Simulation summary

AM05 run on Cu2MnGeS4 in No. 121, Hg-for-Cu substitution, 1 in every 8 substituted (remark: doubtful: it includes the strain energy of another functional's geometry) finished: substitution energy = 0.60 eV
hybrid DFT (HSE06) run on distrontium divanadate in No. 12, Ti-for-vanadium substitution, 1 in every 6 substituted finished: substitution energy = 1.40 eV
hybrid DFT (HSE06) run on La4SnSb2 in I-42d, Ga substituting for Sn, 1 in 4 finished: substitution energy = 0.82 eV
DFT (r2SCAN) run on Hf2Ir in No. 227, Ti-for-Hf substitution (6-fold site), 1 in every 16 substituted finished: substitution energy = -0.07 eV
hybrid DFT (HSE06) run on Ag4Al5 in No. 2, Pd-for-Ag substitution (site 1 of 2), 1 in every 16 substituted (remark: doubtful: it includes the strain energy of another functional's geometry) finished: substitution energy = -1.78 eV
DFT (PBEsol) run on Sc4TiN4 in I4/m, Zr substituting for Sc, 1 in 16 finished: substitution energy = 0.17 eV
r²SCAN+D3(BJ)-ATM run on Ga3PAsSb in No. 115, Sn-for-As substitution, 1 in every 4 substituted (remark: doubtful) finished: substitution energy = 1.52 eV
DFT (r2SCAN) run on Nb2FePtSn2 in No. 43, Tl-for-Sn substitution, 1 in every 8 substituted (remark: doubtful) finished: substitution energy = 1.62 eV
PET-MAD-S 1.6 (machine-learned potential) run on Y5Ru2Ga in No. 69, In-for-Ga substitution, 1 in every 4 substituted finished: substitution energy = -0.07 eV
r²SCAN+D3(BJ)-ATM+SOC run on ZrTi2N in No. 65, Sn-for-Ti substitution, 1 in every 18 substituted (remark: doubtful: it includes the strain energy of another functional's geometry) finished: substitution energy = 2.00 eV
PET-OMat-S (machine-learned potential) run on Ge2Si3C2 in No. 160, As-for-Ge substitution (site 1 of 4), 1 in every 12 substituted finished: substitution energy = -0.10 eV
HSE06+D3(BJ) run on InGaSe2 in No. 187, Cl-for-Se substitution (site 2 of 4), 1 in every 24 substituted (remark: doubtful: it includes the strain energy of another functional's geometry) finished: substitution energy = 1.24 eV
DFT (r2SCAN) run on h-barium titanium oxide, Sc-for-Ti substitution (site 1 of 2), 1 in every 6 substituted (remark: doubtful: the cell's symmetry or starting geometry may have kept it from a lower structure) finished: substitution energy = 1.30 eV
DFT (r2SCAN) run on Nb5Si4 in No. 193, Pb-for-Si substitution (8-fold site), 1 in every 16 substituted finished: substitution energy = 4.17 eV
DFT (PBEsol) run on K2NaInBr4 in P2/m, Ni substituting for In, 1 in 4 finished: substitution energy = 2.33 eV
DFT (LDA) run on Hf2Rh in No. 227, Zr-for-Hf substitution (6-fold site), 1 in every 16 substituted (remark: doubtful: it includes the strain energy of another functional's geometry) finished: substitution energy = 0.12 eV